Sr3PCl3 (Pm-3m, cubic) by PET-OMat-S (machine-learned potential) → E_form -2.16 eV/atom
La-Ag compound LaAg5 (P6/mmm, hexagonal) by DFT (LDA) → E_form -0.16 eV/atom
Sn3SbO4F3 (R3) by hybrid DFT (HSE06) (remark: doubtful: it includes the strain energy of another functional's geometry) → E_form -1.62 eV/atom
CrAg3S4 (chromium silver sulfide) (P-43m, cubic) by PET-OMat-S (machine-learned potential) → E_form -0.25 eV/atom